Calculated properties

We ran r2SCAN on an H-decorated V_Si near the HfO₂/Si(001) interface (3.1 Å into the silicon from its upper (001) interface with HfO₂ (interface 1)) (remark: one site in one model; includes a wider rearrangement of the stack; its rebonding leaves an atom further out short of a bond; the passivant doesn't stay bonded at the defect; the defect moves or rebonds away from this site; its depth differs with its charge; not checked against measurements) and found that its H binding energy referenced to an interstitial site 7.9 Å inside the Si (Fermi level at the center of the Si bandgap, positive if favorable) is 1.85 eV.